DFT results

1. Si at the Σ3 (112)[1-10] symmetric tilt grain boundary in fcc Al, most stable site, one solute atom per 0.78 nm²: r2SCAN shortest Si-Al distance from the solute 2.66 Å, Bader charge of solute Si -2.07 e, atomic volume of the Si solute (Voronoi) 15.1 Å^3
2. Si substituting for Sc at the Σ5 (210)[001] symmetric tilt grain boundary in L1_2-Al₃Sc, most stable site, one solute atom per 1.12 nm²: r2SCAN shortest Si-Al distance from the solute 2.57 Å, shortest Si-Sc distance from the solute 2.77 Å, atomic volume of the Si solute (Voronoi) 16.6 Å^3